Calculated properties

DFT-HSE06 predicts that Ga2Pd (I4/mcm) (remark: without LO-TO splitting) has a highest zone-center phonon of 243 cm⁻¹. DFT-r2SCAN predicts that Zn2Ga2O5 (R3m) has a density of 5.936 g/cm³, a mean distance to the nearest neighbour of 1.944 Å, a lattice constant a of 3.176 Å, a lattice constant c of 33.64 Å and a mean distance from the Zn site to its 4 nearest neighbours of 1.960 Å.